Relaxed structures from a DFT study of an ordered monolayer of the amine C8H19N (R-NH2 → RNH2*, R = octyl) on bare Ni(111)

They can include metastable forms, forms that only their symmetry keeps from distorting, and reference structures, such as a clean host or a free molecule. Many lattices were held, and may come from another functional. Learned potentials proposed many of the starting structures, and made any amorphous part.

A slab (16 C, 38 H, 2 N and 28 Ni atoms, net moment 17.5 μB), relaxed in rev-vdW-DF2 with the first 14 atoms held:
84
Lattice="-8.576 -2.122 0 0 -4.244 0 0 0 36" pbc="T T F"
Ni -6.126 -4.951 1
Ni -3.675 -4.951 1
Ni -7.351 -2.829 1
Ni -4.901 -2.829 1
Ni -2.45 -2.829 1
Ni 0 -2.829 1
Ni -1.225 -0.707 1
Ni -7.351 -5.659 3.001
Ni -6.126 -3.537 3.001
Ni -3.675 -3.537 3.001
Ni -1.225 -3.537 3.001
Ni -4.901 -1.415 3.001
Ni -2.45 -1.415 3.001
Ni 0 -1.415 3.001
Ni -7.339 -4.251 5.02
Ni -4.914 -4.257 5.039
Ni -2.451 -4.233 5.037
Ni -6.122 -2.11 5.03
Ni -3.664 -2.133 5.027
Ni -1.241 -2.126 5.03
Ni -0.001 -0.007 4.989
Ni -8.575 -4.963 6.965
Ni -3.67 -4.956 6.985
Ni -7.36 -2.83 6.973
Ni -4.895 -2.829 6.983
Ni -1.196 -0.708 7
Ni -6.11 -4.952 7.201
Ni -2.419 -2.83 7.184
H -7.455 -4.454 9.127
N -6.546 -4.938 9.217
N -2.605 -2.868 9.223
H -3.47 -2.309 9.271
H -2.871 -3.845 9.404
H -6.76 -5.915 9.458
H -5.352 -3.335 9.799
H -1.191 -1.444 9.827
C -5.71 -4.286 10.238
H -0.79 -3.123 10.234
C -1.618 -2.391 10.212
H -4.813 -4.912 10.396
H -7.32 -3.383 11.34
C -6.45 -4.037 11.55
H -3.101 -1.508 11.493
C -2.248 -2.211 11.592
H -6.872 -4.994 11.918
H -2.69 -3.173 11.915
H -5.15 -2.46 12.271
H -0.852 -0.742 12.372
C -5.59 -3.404 12.644
C -1.323 -1.693 12.693
H -4.734 -4.07 12.869
H -0.494 -2.409 12.856
H -7.215 -2.447 13.699
H -2.913 -0.767 13.822
C -6.373 -3.128 13.928
C -2.081 -1.477 14.004
H -6.837 -4.07 14.281
H -2.562 -2.43 14.301
H -5.065 -1.587 14.705
H -0.748 -4.251 14.872
C -5.533 -2.527 15.055
C -1.235 -0.959 15.164
H -4.694 -3.212 15.291
H -0.413 -1.671 15.37
H -7.171 -5.808 16.088
H -2.879 -4.28 16.221
C -6.336 -2.251 16.327
C -2.054 -0.744 16.436
H -6.809 -3.191 16.672
H -2.543 -1.696 16.719
H -5.03 -4.964 17.109
H -0.746 -3.519 17.33
C -5.502 -1.655 17.461
C -1.243 -4.464 17.62
H -4.668 -2.343 17.695
H -0.428 -0.932 17.847
H -7.141 -4.93 18.529
C -6.305 -5.622 18.731
H -2.897 -3.513 18.681
C -2.087 -4.236 18.874
H -6.737 -2.305 19.141
H -2.555 -0.93 19.215
H -5.677 -5.169 19.514
H -1.48 -3.843 19.705

A slab (16 C, 38 H, 2 N and 28 Ni atoms, net moment 17.6 μB), relaxed in rev-vdW-DF2 with the first 14 atoms held:
84
Lattice="-8.576 -2.122 0 0 -4.244 0 0 0 36" pbc="T T F"
Ni -6.126 -4.951 1
Ni -3.675 -4.951 1
Ni -7.351 -2.829 1
Ni -4.901 -2.829 1
Ni -2.45 -2.829 1
Ni 0 -2.829 1
Ni -1.225 -0.707 1
Ni -7.351 -5.659 3.001
Ni -6.126 -3.537 3.001
Ni -3.675 -3.537 3.001
Ni -1.225 -3.537 3.001
Ni -4.901 -1.415 3.001
Ni -2.45 -1.415 3.001
Ni 0 -1.415 3.001
Ni -7.357 -4.227 5.043
Ni -4.905 -4.247 5.002
Ni -2.45 -4.239 5.015
Ni -6.144 -2.129 5.038
Ni -3.679 -2.119 5.012
Ni -1.228 -2.123 5.012
Ni -8.563 -2.128 5.055
Ni -6.121 -4.939 6.98
Ni -3.682 -4.947 7.011
Ni -4.891 -2.832 6.996
Ni -2.463 -2.828 7.035
Ni -0.03 -2.812 7.002
Ni -1.254 -0.707 7.017
Ni -7.36 -2.811 7.244
N -7.222 -2.774 9.254
H -4.736 -4.592 9.465
H -7.043 -3.747 9.536
H -0.195 -3.484 9.535
H -6.351 -2.257 9.487
H -3.893 -1.718 9.455
C -8.338 -2.225 10.078
N -4.488 -1.145 10.074
H -0.563 -0.862 10.123
H -2.972 -4.122 10.934
C -3.705 -4.903 11.229
H -7.057 -5.282 11.315
C -7.834 -6.056 11.456
H -3.12 -1.51 11.624
H -5.248 -3.558 11.892
H -7.309 -2.669 11.92
H -0.916 -2.617 11.945
C -4.627 -4.369 12.322
C -0.318 -3.416 12.426
H -5.319 -5.178 12.614
H -1.028 -4.228 12.672
H -3.272 -2.986 13.306
H -7.606 -4.139 13.455
C -3.912 -3.848 13.568
C -8.252 -5 13.708
H -3.226 -4.629 13.953
H -7.57 -5.772 14.118
H -5.597 -2.694 14.288
H -1.375 -1.72 14.385
C -4.883 -3.444 14.683
C -0.665 -2.466 14.794
H -5.492 -4.323 14.968
H -1.276 -3.341 15.083
H -3.614 -1.979 15.642
H -7.984 -3.109 15.759
C -4.193 -2.879 15.924
C -8.566 -4.008 16.039
H -3.448 -3.614 16.288
H -7.826 -4.737 16.426
H -5.896 -1.795 16.707
H -1.725 -0.817 16.746
C -5.148 -2.53 17.066
C -0.98 -1.531 17.147
H -5.724 -3.431 17.352
H -1.55 -2.435 17.424
H -3.871 -1.062 18.01
H -8.342 -2.141 18.15
C -4.44 -1.966 18.3
C -0.327 -0.936 18.392
H -3.688 -2.697 18.652
H -8.193 -3.769 18.847
H -6.147 -5.128 19.123
H -1.077 -0.679 19.158
C -5.395 -1.625 19.443
H -5.939 -2.519 19.789
H -4.858 -1.203 20.306

A slab (16 C, 38 H, 2 N and 28 Ni atoms, net moment 17.5 μB), relaxed in rev-vdW-DF2 with the first 14 atoms held:
84
Lattice="-8.576 -2.122 0 0 -4.244 0 0 0 36" pbc="T T F"
Ni -6.126 -4.951 1
Ni -3.675 -4.951 1
Ni -7.351 -2.829 1
Ni -4.901 -2.829 1
Ni -2.45 -2.829 1
Ni 0 -2.829 1
Ni -1.225 -0.707 1
Ni -7.351 -5.659 3.001
Ni -6.126 -3.537 3.001
Ni -3.675 -3.537 3.001
Ni -1.225 -3.537 3.001
Ni -4.901 -1.415 3.001
Ni -2.45 -1.415 3.001
Ni 0 -1.415 3.001
Ni -4.888 -4.257 5.037
Ni -2.465 -4.251 5.025
Ni -7.348 -4.233 5.037
Ni -8.563 -2.128 5.026
Ni -6.14 -2.135 5.038
Ni -3.677 -2.111 5.033
Ni -1.224 -2.128 4.99
Ni -6.123 -4.957 6.994
Ni -4.901 -2.828 6.986
Ni -2.424 -2.828 6.981
Ni -0.017 -2.832 6.99
Ni -1.226 -0.717 6.974
Ni -3.664 -4.926 7.205
Ni -7.348 -2.837 7.206
H -3.136 -1.889 9.177
N -3.575 -0.958 9.249
H -8.513 -3.406 9.296
N -7.641 -2.856 9.251
H -7.891 -6.121 9.447
H -4.553 -5.346 9.525
H -1.956 -3.968 9.739
H -6.434 -4.418 9.904
H -5.68 -2.828 9.966
C -2.86 -4.368 10.237
C -6.622 -3.363 10.184
H -3.506 -3.507 10.477
H -1.796 -1.702 11.244
C -2.499 -0.889 11.51
C -6.993 -3.239 11.662
H -7.893 -3.851 11.871
H -7.278 -2.19 11.877
H -3.409 -1.386 11.902
H -0.977 -3.774 12.248
H -5.57 -4.703 12.408
H -4.957 -3.044 12.36
C -1.895 -4.27 12.619
C -5.854 -3.648 12.6
H -2.599 -3.458 12.872
H -0.846 -1.619 13.646
C -1.573 -0.822 13.886
C -6.195 -3.47 14.079
H -2.492 -1.344 14.221
H -7.06 -4.111 14.34
H -6.53 -2.427 14.25
H -0.114 -3.702 14.721
H -4.161 -3.15 14.738
H -4.703 -4.829 14.872
C -1.041 -4.218 15.04
C -5.029 -3.779 15.018
H -1.768 -3.419 15.269
H -0.012 -1.56 16.096
C -0.762 -0.778 16.311
C -5.359 -3.55 16.493
H -5.709 -2.507 16.632
H -1.684 -1.315 16.606
H -6.21 -4.196 16.787
H -3.328 -3.174 17.118
H -7.928 -5.768 17.196
H -3.834 -4.857 17.292
C -4.177 -3.813 17.427
C -0.285 -4.167 17.485
H -1.026 -3.372 17.678
H -7.86 -3.616 18.633
C -0.049 -0.713 18.772
C -4.497 -3.561 18.9
H -4.822 -2.52 19.064
H -0.975 -1.212 19.106
H -5.31 -4.219 19.25
H -3.621 -3.743 19.542
H -8.288 -2.179 19.59

A slab (8 C, 19 H, 1 N and 16 Ni atoms, net moment 10.2 μB), relaxed in rev-vdW-DF2 with the first 8 atoms held:
44
Lattice="-2.4503 4.244 0 -4.9006 0 0 0 0 36" pbc="T T F"
Ni -4.901 1.415 1
Ni -2.45 1.415 1
Ni -6.126 3.537 1
Ni -3.675 3.537 1
Ni -3.675 0.707 3.001
Ni -1.225 0.707 3.001
Ni -4.901 2.829 3.001
Ni -2.45 2.829 3.001
Ni -2.451 0.016 5.03
Ni -0.001 0 4.995
Ni -3.668 2.118 5.031
Ni -1.235 2.116 5.025
Ni -4.902 1.408 6.985
Ni -6.125 3.534 6.975
Ni -3.674 3.54 6.989
Ni -2.447 1.405 7.193
N -2.507 1.606 9.235
H -2.92 2.549 9.284
H -4.237 0.481 9.489
H -1.534 1.676 9.556
C -3.293 0.654 10.045
H -5.206 3.932 10.036
H -4.074 2.123 11.42
C -3.592 1.125 11.467
H -2.974 4.234 11.598
H -2.653 1.265 12.037
C -4.515 0.158 12.209
H -6.473 3.413 12.289
H -5.406 1.632 13.518
C -4.924 0.639 13.601
H -4.318 3.761 13.69
H -4.019 0.796 14.219
C -3.419 3.919 14.316
H -2.932 2.927 14.394
H -1.894 1.123 15.638
C -1.398 0.135 15.709
H -5.682 3.239 15.771
H -0.503 0.292 16.34
C -4.785 3.391 16.401
H -4.288 2.405 16.458
H -3.279 0.561 17.77
C -5.207 3.834 17.8
H -5.884 3.103 18.271
H -4.331 3.952 18.459

A slab (8 C, 19 H, 1 N and 16 Ni atoms, net moment 9.8 μB), relaxed in rev-vdW-DF2 with the first 8 atoms held:
44
Lattice="-4.9006 0 0 0 -4.244 0 0 0 36" pbc="T T F"
Ni -2.45 -2.829 1
Ni 0 -2.829 1
Ni -3.675 -0.707 1
Ni -1.225 -0.707 1
Ni -3.675 -3.537 3.001
Ni -1.225 -3.537 3.001
Ni -2.45 -1.415 3.001
Ni 0 -1.415 3.001
Ni -2.452 -4.228 5.037
Ni -3.662 -2.127 5.031
Ni -1.236 -2.126 5.025
Ni 0 -0.005 4.991
Ni -0.003 -2.841 6.975
Ni -3.694 -0.705 6.991
Ni -1.213 -0.706 6.986
Ni -2.456 -2.833 7.196
N -2.3 -2.733 9.23
H -1.628 -1.955 9.313
H -1.807 -3.589 9.517
H -4.092 -1.71 9.511
H -4.114 -3.401 10.029
C -3.503 -2.48 10.049
H -2.549 -1.133 11.439
C -3.21 -2.023 11.477
H -0.155 -0.919 11.652
H -2.643 -2.802 12.024
C -4.485 -1.668 12.24
H -0.236 -2.56 12.302
C -4.239 -1.116 13.645
H -3.586 -0.224 13.58
H -1.196 -0.021 13.756
H -3.676 -1.86 14.242
H -1.276 -1.648 14.434
C -0.631 -0.75 14.371
H -4.69 -3.519 15.718
H -2.295 -3.329 15.825
C -0.433 -0.173 15.773
H -4.782 -0.902 16.398
C -1.749 -4.055 16.458
H -2.392 -0.71 16.503
H -0.941 -2.576 17.843
C -1.57 -3.481 17.861
H -2.536 -3.209 18.314
H -1.082 -4.209 18.529

A slab (8 C, 19 H, 1 N and 16 Ni atoms, net moment 10.2 μB), relaxed in rev-vdW-DF2 with the first 8 atoms held:
44
Lattice="-2.4503 4.244 0 -4.9006 0 0 0 0 36" pbc="T T F"
Ni -4.901 1.415 1
Ni -2.45 1.415 1
Ni -6.126 3.537 1
Ni -3.675 3.537 1
Ni -3.675 0.707 3.001
Ni -1.225 0.707 3.001
Ni -4.901 2.829 3.001
Ni -2.45 2.829 3.001
Ni -3.674 2.136 5.029
Ni -1.226 2.123 4.995
Ni -4.889 4.24 5.03
Ni -2.455 4.24 5.024
Ni -4.904 1.419 6.975
Ni -2.449 1.415 6.99
Ni -6.12 3.531 6.986
Ni -3.68 3.531 7.186
N -3.494 3.682 9.212
H -2.468 3.751 9.292
H -1.431 0.37 9.408
H -3.721 1.674 9.717
H -5.13 2.692 10.053
C -4.027 2.655 10.128
H -1.215 0.734 11.64
H -2.448 2.741 11.594
C -3.554 2.812 11.573
H -3.924 1.951 12.163
C -3.987 4.111 12.25
H -5.094 4.154 12.283
H -7.215 4.193 13.615
C -0.969 0.017 13.662
H -5.938 2.176 13.726
H -3.745 3.404 14.282
C -1.362 1.321 14.35
H -2.466 1.389 14.402
H -4.576 1.408 15.707
C -5.681 1.473 15.756
H -5.749 3.631 15.812
H -1.104 0.622 16.385
C -6.079 2.78 16.437
H -2.281 2.846 16.476
C -5.506 2.921 17.846
H -4.404 2.884 17.833
H -5.804 3.873 18.315
H -5.855 2.103 18.498

A slab (8 C, 19 H, 1 N and 20 Ni atoms, net moment 12.6 μB), relaxed in rev-vdW-DF2 with the first 10 atoms held:
48
Lattice="-6.1257 2.122 0 0 -4.244 0 0 0 36" pbc="T T F"
Ni -2.45 -2.829 1
Ni 0 -2.829 1
Ni -3.675 -0.707 1
Ni -1.225 -0.707 1
Ni -4.901 1.415 1
Ni -1.225 -3.537 3.001
Ni -4.901 -1.415 3.001
Ni -2.45 -1.415 3.001
Ni 0 -1.415 3.001
Ni -3.675 0.707 3.001
Ni -3.678 -2.109 5.038
Ni -1.229 -2.122 5.001
Ni -4.891 -0.006 5.034
Ni -2.469 -0.008 5.045
Ni -0.005 -0.001 5.001
Ni -2.439 -2.824 6.993
Ni -0.021 -2.834 6.999
Ni -1.211 -0.708 7.011
Ni -4.919 1.416 6.986
Ni -3.672 -0.697 7.203
H -4.832 -1.248 9.242
N -3.898 -0.812 9.233
H -2.501 -2.373 9.395
H -4.014 0.137 9.607
H -1.312 -0.211 9.782
C -2.937 -1.594 10.052
C -1.825 -0.728 10.619
H -0.277 -2.221 10.722
H -3.468 -2.096 10.885
H -2.264 0.053 11.269
C -0.823 -1.557 11.42
H -5.444 -2.131 11.542
H -1.364 -2.227 12.116
C -5.96 1.408 12.221
H -4.343 -0.027 12.267
H -0.392 -0.079 12.934
C -4.933 0.576 12.986
H -3.46 -2.098 13.221
H -5.46 -0.157 13.624
H -2.403 -0.067 13.845
C -3.981 -2.843 13.851
H -4.568 -2.258 14.586
C -2.945 0.55 14.586
H -1.394 -2.166 14.772
H -3.467 -0.166 15.245
C -1.94 -2.886 15.405
H -1.197 -3.542 15.887
H -2.442 -2.311 16.2

A slab (8 C, 19 H, 1 N and 20 Ni atoms, net moment 12.6 μB), relaxed in rev-vdW-DF2 with the first 10 atoms held:
48
Lattice="-6.1257 2.122 0 0 -4.244 0 0 0 36" pbc="T T F"
Ni -2.45 -2.829 1
Ni 0 -2.829 1
Ni -3.675 -0.707 1
Ni -1.225 -0.707 1
Ni -4.901 1.415 1
Ni -1.225 -3.537 3.001
Ni -4.901 -1.415 3.001
Ni -2.45 -1.415 3.001
Ni 0 -1.415 3.001
Ni -3.675 0.707 3.001
Ni -3.667 -2.131 5.031
Ni -4.909 -0.003 5.001
Ni -2.453 0.013 5.038
Ni -0.007 0.001 5.002
Ni -1.247 -2.128 5.055
Ni -6.111 -0.71 7.021
Ni -3.69 -0.709 6.978
Ni -1.213 -0.7 7.005
Ni -4.922 1.41 6.989
Ni -2.439 -2.818 7.22
N -2.775 -3.006 9.232
H -3.754 -2.677 9.261
H -2.822 0.214 9.322
H -6.101 -0.345 9.619
H -2.03 -1.324 10.233
H -0.51 -3.985 10.344
C -2.011 -2.42 10.354
C -0.567 -2.885 10.459
H -2.53 -2.645 11.306
H -4.021 -0.267 11.304
C -6.124 -0.345 11.816
H -4.567 -1.839 11.901
H -0.094 -1.37 11.933
C -4.673 -0.748 12.058
H -0.623 -2.902 12.62
H -2.077 -0.292 13.06
C -4.203 -0.384 13.467
H -2.636 -1.87 13.619
H -4.322 0.706 13.62
C -2.763 -0.782 13.779
H -4.876 -0.861 14.206
H -0.201 -0.341 14.8
C -2.342 -0.431 15.206
H -0.748 -1.906 15.432
H -2.483 0.654 15.369
C -0.895 -0.817 15.513
H -3.022 -0.933 15.92
H -0.596 -0.512 16.528

A slab (8 C, 19 H, 1 N and 20 Ni atoms, net moment 12.6 μB), relaxed in rev-vdW-DF2 with the first 10 atoms held:
48
Lattice="-6.1257 2.122 0 0 -4.244 0 0 0 36" pbc="T T F"
Ni -2.45 -2.829 1
Ni 0 -2.829 1
Ni -3.675 -0.707 1
Ni -1.225 -0.707 1
Ni -4.901 1.415 1
Ni -1.225 -3.537 3.001
Ni -4.901 -1.415 3.001
Ni -2.45 -1.415 3.001
Ni 0 -1.415 3.001
Ni -3.675 0.707 3.001
Ni -3.684 -2.122 5.004
Ni -1.229 -2.11 5.033
Ni -4.905 0.002 5.002
Ni -2.44 -0.008 5.035
Ni -0.021 -0.01 5.048
Ni -2.469 -2.828 6.979
Ni -6.111 -0.699 6.987
Ni -3.696 -0.707 7.002
Ni -4.888 1.413 7.019
Ni -1.221 -0.684 7.211
H -2.374 -1.386 9.214
N -1.404 -1.032 9.214
H -0.791 -1.849 9.324
H -5.536 -1.181 9.664
H -1.858 -3.474 10.177
C -1.2 -0.102 10.341
C -5.873 -1.808 10.517
H -5.231 1.535 10.467
H -1.541 -0.584 11.279
H -3.894 0.037 11.405
H -0.202 -2.335 11.918
C -5.675 -1.107 11.86
H -3.578 -1.583 12.047
C -4.237 -0.698 12.158
H -6.027 -1.779 12.667
H -2.317 -3.154 13.237
C -4.083 -0.121 13.566
H -4.759 0.75 13.678
H -1.974 -0.558 13.779
C -2.661 0.299 13.931
H -4.437 -0.871 14.299
H -0.778 -2.187 15.065
C -2.533 0.797 15.371
H -3.238 -2.609 15.527
H -0.4 -3.833 15.618
C -1.116 -3.001 15.727
H -2.857 -0.005 16.06
H -1.051 -2.639 16.765
